Calculated properties

La3SbSe6(021) (Cmc21, #36), terminated by 2 Se, with La beneath, from the bulk band edges by r²SCAN+rVV10 -> electron affinity χ 4.21 eV